{"formula": "Cs2TaOBr4Cl", "sg": "I4mm, No. 107", "xc": "hybrid DFT (HSE06)", "remark": "doubtful: it includes the strain energy of another functional's geometry", "energy of mixing from Cs2TaOCl5 and Cs2TaOBr5 in the I4mm structure [meV/atom]": 7.379}